Computed values

V5W6Mo in Immm, #71; r2SCAN meta-GGA; ε_2 at 0.5 eV excluding the intraband (Drude) term 49; ε_2 at 0.75 eV excluding the intraband (Drude) term 34; ε_2 at 1 eV excluding the intraband (Drude) term 30; ε_2 at 1.25 eV excluding the intraband (Drude) term 30; ε_2 at 1.5 eV excluding the intraband (Drude) term 29; ε_2 at 2 eV excluding the intraband (Drude) term 24
ScRh2B2 in I4/mmm; r2SCAN meta-GGA; ε_2 at 0.5 eV excluding the intraband (Drude) term 30; ε_2 at 0.75 eV excluding the intraband (Drude) term 30; ε_2 at 1 eV excluding the intraband (Drude) term 25; ε_2 at 1.25 eV excluding the intraband (Drude) term 14; ε_2 at 1.5 eV excluding the intraband (Drude) term 19; ε_2 at 2 eV excluding the intraband (Drude) term 23
Tm2Al3Si2 in C2/m, #12; r2SCAN meta-GGA; ε_2 at 3 eV excluding the intraband (Drude) term 22; ε_2 at 5 eV excluding the intraband (Drude) term 8.9
Mo3P2 in Pnma, #62; r2SCAN meta-GGA; ε_2 at 0.5 eV excluding the intraband (Drude) term 76; ε_2 at 0.75 eV excluding the intraband (Drude) term 55; ε_2 at 1 eV excluding the intraband (Drude) term 42; ε_2 at 1.25 eV excluding the intraband (Drude) term 32; ε_2 at 1.5 eV excluding the intraband (Drude) term 27; ε_2 at 2 eV excluding the intraband (Drude) term 23
NiZn2 in Cmcm, #63; r2SCAN meta-GGA; ε_2 at 0.5 eV excluding the intraband (Drude) term 59; ε_2 at 0.75 eV excluding the intraband (Drude) term 41; ε_2 at 1 eV excluding the intraband (Drude) term 27; ε_2 at 1.25 eV excluding the intraband (Drude) term 21; ε_2 at 1.5 eV excluding the intraband (Drude) term 21; ε_2 at 2 eV excluding the intraband (Drude) term 14
Ca2Ir4Ga3Sn in P-4m2; r2SCAN meta-GGA; ε_2 at 3 eV excluding the intraband (Drude) term 9.8; ε_2 at 5 eV excluding the intraband (Drude) term 5.2
Mg2Pt4Si3 in Cmce, #64; r2SCAN meta-GGA; ε_2 at 3 eV excluding the intraband (Drude) term 12; ε_2 at 5 eV excluding the intraband (Drude) term 6.5
Ac2SI2 in R-3m, #166; r2SCAN+rVV10; ε_2 at 3 eV excluding the intraband (Drude) term 0.97; ε_2 at 5 eV excluding the intraband (Drude) term 2.7
TaVC2 in R-3m, #166; r2SCAN meta-GGA; ε_2 at 3 eV excluding the intraband (Drude) term 13; ε_2 at 5 eV excluding the intraband (Drude) term 12
Ca5Pt2Ag in I4/mcm; r2SCAN meta-GGA; ε_2 at 3 eV excluding the intraband (Drude) term 5.3; ε_2 at 5 eV excluding the intraband (Drude) term 3.6
YPd7Si2 in I4/mmm, #139; r2SCAN meta-GGA; ε_2 at 0.5 eV excluding the intraband (Drude) term 53; ε_2 at 0.75 eV excluding the intraband (Drude) term 35; ε_2 at 1 eV excluding the intraband (Drude) term 19; ε_2 at 1.25 eV excluding the intraband (Drude) term 14; ε_2 at 1.5 eV excluding the intraband (Drude) term 17; ε_2 at 2 eV excluding the intraband (Drude) term 22
LaMg2Ag in Cmcm, #63; r2SCAN meta-GGA; ε_2 at 0.5 eV excluding the intraband (Drude) term 63; ε_2 at 0.75 eV excluding the intraband (Drude) term 43; ε_2 at 1 eV excluding the intraband (Drude) term 32; ε_2 at 1.25 eV excluding the intraband (Drude) term 32; ε_2 at 1.5 eV excluding the intraband (Drude) term 37; ε_2 at 2 eV excluding the intraband (Drude) term 19